Formula  System  Theory  Remark  Mixing energy relative to isostructural HfPtSe4 and HfPtS4 sheets [meV atom⁻¹]
Hf2Pt2Se7S  sheet  HSE  doubtful: it includes the strain energy of another functional's geometry  6.687